Formula, Space group, Case, Theory, Remark, Result, experimental value
trigonal ordered Mg0.5Cd0.5S, P3m1, -, PET-MAD-S 1.6 (machine-learned potential), -, average volume per atom 24.0 Å³ per atom, -
orthorhombic TiZrN2I2, Pmm2, "Se at the I position (Se(I)) (3-fold site), substitution level 1/8", LDA, doubtful, total magnetization of the cell 0.000 μ_B; highest spin moment of any atom 0.000 μ_B, -
CaF2-type NiSi2, -, "neutral Si vacancy (V(Si)), supercell of 24 atoms, under nickel-rich conditions", PET-OMat-S (machine-learned potential), -, formation energy 0.38 eV, -
HfNbC2, P4/mmm, "(110) surface, 9.1 Å film", PBEsol, -, surface energy 1.69 J/m², -
monoclinic FeCrOs2Sb6As2, Cm, -, PBEsol, -, average volume per atom 19.7 Å³ per atom, -
alpha-Ti, -, "neutral monovacancy (V(Ti)), 36-atom supercell, referenced to the pure elements", LDA, doubtful: it includes the strain energy of another functional's geometry, formation energy 2.43 eV, Ti (P63/mmc): vacancy formation energy 1.27 eV
trigonal Se, P3_121, "neutral interstitial Se (Se(i)), supercell of 27 atoms", PBE+D3(BJ), -, max. displacement of host atoms 1.143 Å, -
monoclinic ordered RuGe0.5Si0.5, P2_1, -, PBE, without LO-TO splitting, highest-frequency Γ mode without LO–TO splitting 413 1/cm, -